Crystal; Space group; System; Functional; Remark; Result
Zr4CO; Pnc2; neutral Zr vacancy (next to 2 C and 1 O), 24-atom cell; AM05; -; electronic density of states near the Fermi level (within about 0.4 eV) 0.743 states/eV per atom
titanium trialuminide; I4/mmm, #139; Cd-for-Ti substitution (site 2 of 2), doped with 25% cadmium; GGA-PBEsol; -; electronic density of states near the Fermi level (within about 0.4 eV) 0.477 states/eV per atom
CaAg2Ga2; I4/mmm; Cd substituting for Ga, 1 in 18; r2SCAN+SOC; -; electronic density of states near the Fermi level (within about 0.4 eV) 0.465 states/eV per atom
Zn3AuSr2; Fmmm, #69; neutral Au-site vacancy, simulation box of 36 atoms; GGA-PBEsol; -; electronic density of states near the Fermi level (within about 0.4 eV) 0.620 states/eV per atom
Rh2ZnSn4; R-3m; -; HSEsol; -; electronic density of states near the Fermi level (within about 0.4 eV) 0.325 states/eV per atom
Al4Ni2RhIr; P4/mmm, #123; Cu-for-Ni substitution, on 1 of 8 sublattice sites; r²SCAN; -; electronic density of states near the Fermi level (within about 0.4 eV) 0.370 states/eV per atom
RuTa3; Fm-3m, #225; -; HSE; -; electronic density of states near the Fermi level (within about 0.4 eV) 0.576 states/eV per atom
SnPd2SrAs; Cmme, #67; Pb-for-As substitution, on 1 of 6 sublattice sites; r²SCAN; -; electronic density of states near the Fermi level (within about 0.4 eV) 0.464 states/eV per atom
AlB2-type titanium diboride; -; Re-for-Ti substitution, on 1 of 8 sublattice sites; r2SCAN+SOC; -; electronic density of states near the Fermi level (within about 0.4 eV) 0.237 states/eV per atom
HgLiKF6; P312, #149; neutral K self-interstitial, simulation box of 27 atoms; r2SCAN+SOC; doubtful: the average over energy may be far from the value at the Fermi level itself, and can even change the other way; electronic density of states near the Fermi level (within about 0.4 eV) 0.567 states/eV per atom
CoMg; Fd-3m, #227; Mn-for-Co substitution (site 1 of 2), on 1 of 12 sublattice sites; r²SCAN; -; "electronic density of states near the Fermi level (within about 0.4 eV) 0.710 states/eV per atom; spin polarization near EF -47.23 %; largest on-site spin moment 3.327 Bohr magnetons"
Rh3W; P6_3/mmc, #194; -; optB88-vdW; -; electronic density of states near the Fermi level (within about 0.4 eV) 0.715 states/eV per atom